Computed values

With DD-r2SCAN, we obtain for Al on Si's site next to B on C's site in 4H-SiC [P63mc] (in its lowest form at each charge) (remark: its two charges lie on unlike sites or axes; not checked against measurements) a charge-state transition level (4+/0) referenced to the VBM of 0.18 eV, a pressure coefficient of the energy separation from the VBM up to the (+4/0) level of 12 meV/GPa and a pressure derivative of the (+4/0) level depth below the conduction-band minimum of -9 meV/GPa.